DFT results

According to rev-vdW-DF2//r2SCAN+rVV10, the reaction Ir(MeCp)(chd) → C12H14Ir* + H* (by C-H scission; Ir(MeCp)(chd) = (1,3-cyclohexadiene)(methylcyclopentadienyl)iridium) on bare Cu(111) (0.88 nm² cell) (remark: not checked against measurements) has a reaction energy to the adsorbed products relative to the separated reactants (annealed surface) of -0.31 eV.
At the r2SCAN+rVV10 level, the reaction C8H20NSi* → CH2* + C7H18NSi* at a full inhibitor layer of butyl(dimethylamino)dimethylsilane (bound by SiMe2(nBu)(NMe2) → SiC8H20N* + ½ H2; 2.0 per nm²) on clean tungsten (110) surface (surface cell area 1.48 nm²) (remark: this method missed its lab check on layers' densities and losses; the products may lie far above their lowest places) shows a reaction energy before product desorption of -0.92 eV.
According to r2SCAN+rVV10, the reaction [C6H6N]* + TiI4 → I* + [C6H6N]TiI3* at a full inhibitor layer of aniline (bound by aniline → C6H6N* + ½ H2; 4.5 per nm²) on clean TiN(100) surface (surface cell area 1.78 nm²) (remark: not checked against measurements; a product has no bond to the surface, and might desorb; other bonds change too) has a ΔE_rxn (separated reactants → adsorbed products) of 0.11 eV.
According to optB88-vdW//r2SCAN+rVV10, the reaction [C4H9S]* + MoO2Cl2 → Cl* + [C4H9S]MoO2Cl at a full inhibitor layer of butanethiol (bound by BuSH + F* → C4H9S* + HF; 4.2 per nm²) on a-HfO2 with 6.7 F/nm² (surface cell area 1.19 nm²) (remark: not checked against measurements; one patch of a glass that a learned potential made; the slab has a lower form) has a ΔE_rxn (separated reactants → adsorbed products) of -0.85 eV and an overall reaction energy, separated reactants to separated products of 0.52 eV.
At the r2SCAN+rVV10 level, the reaction [C4H9S]* + Ru(tmm)(CO)3 → [C4H9S]Ru(tmm)(CO)2* + CO (Ru(tmm)(CO)3 = tricarbonyl(trimethylenemethane)ruthenium) at a full inhibitor layer of butanethiol (bound by BuSH + OH* → C4H9S* + H2O; 4.1 per nm²), less one molecule per cell, on amorphous MoO3 with 4.1 × 10¹⁴ OH/cm² (model of Mo native oxide) (surface cell area 1.46 nm²) (remark: not checked against measurements; one patch of a glass that a learned potential made) shows a ΔE_rxn (separated reactants → adsorbed products) of 0.53 eV and an overall reaction energy, separated reactants to separated products of 0.47 eV.
At the r2SCAN+rVV10 level, the reaction Mo(PhEt)(PhEt·H)* + H2 → MoH(PhEt)(PhEt·H)* + H* (with that H on an atom that held the fragment) on methylated amorphous SiO2 (a model of SiOCH), with 2.8 Si-CH3 and 1.4 OH per nm², carrying the product of O-H* + Mo(PhEt)2 → O-Mo(PhEt)(PhEt·H)* (surface cell area 1.45 nm²) (remark: not checked against measurements; a product has no bond to the surface, and might desorb; one patch of a glass that a learned potential made; other bonds change too; the precursor's own reaction is doubtful; the slab may have a lower form) shows a ΔE_rxn (separated reactants → adsorbed products) of -0.18 eV.
According to optB88-vdW//r2SCAN+rVV10, the reaction Hf(NMe2)4 → C8H23HfN4* + H* (by C-H scission; Hf(NMe2)4 = tetrakis(dimethylamido)hafnium) at a full inhibitor layer of CF3C2H4SH (bound by CF3C2H4SH → C3H4SF3* + ½ H2; 5.7 per nm²), less one molecule per cell, on clean ruthenium (0001) surface (surface cell area 1.57 nm²) (remark: not checked against measurements; a product has no bond to the surface, and might desorb; the reference layer relaxed to a lower form) has a ΔE_rxn (separated reactants → adsorbed products) of -0.08 eV.
According to r2SCAN+rVV10, the reaction O-H* + Ru(dmpd)2 → O-Ru(dmpd)* + Hdmpd (Ru(dmpd)2 = bis(2,4-dimethylpentadienyl)ruthenium) on OH-terminated amorphous TiO2 (4.1 OH nm⁻²) (surface cell area 1.46 nm²) (remark: not checked against measurements; one patch of a glass that a learned potential made) has a reaction energy from the separated reactants to the separated products, with the surface annealed of 0.27 eV.
At the optB88-vdW//r2SCAN+rVV10 level, the reaction Ru(C6H6)(chd·H)* + H2 → Ru(chd·H)(H2)* + C6H6 (with the co-reactant's H-H bond parted) on Si(100)-(2×1), with one H on each dimer atom, carrying the product of Si-H* + Ru(C6H6)(chd) → Si-Ru(C6H6)(chd·H)* (1.18 nm² cell) (remark: not checked against measurements) shows an overall reaction energy, separated reactants to separated products of -0.08 eV.
According to RPBE//r2SCAN+rVV10, the reaction CoCp(CO)2 → Co(C5H5)(CO)* + CO* (CoCp(CO)2 = dicarbonyl(cyclopentadienyl)cobalt) on clean cobalt (0001) surface (surface cell area 0.84 nm²) (remark: not checked against measurements) has a ΔE_rxn (separated reactants → adsorbed products) of -1.07 eV.
At the optB88-vdW//r2SCAN+rVV10 level, the reaction Ru(chd)(CO)3 → Ru(chd)(CO)2* + CO (Ru(chd)(CO)3 = tricarbonyl(1,3-cyclohexadiene)ruthenium) on disordered RuO2/Ru(0001) with 3.8 OH nm⁻², a stand-in for ruthenium's native oxide (surface cell area 1.57 nm²) (remark: not checked against measurements; its electronic state is in doubt; one patch of a glass that a learned potential made) shows a reaction energy from the separated reactants to the separated products, with the surface annealed of -0.25 eV.
At the rev-vdW-DF2//r2SCAN+rVV10 level, the reaction [C6H13S]* + MoCl5 → Cl* + [C6H13S]MoCl4* at a full inhibitor layer of hexanethiol (bound by HexSH → C6H13S* + ½ H2; 5.9 per nm²) on bare Mo(110) (1.54 nm² cell) (remark: not checked against measurements) shows a ΔE_rxn (separated reactants → adsorbed products) of -0.94 eV and an overall reaction energy, separated reactants to separated products of 0.68 eV.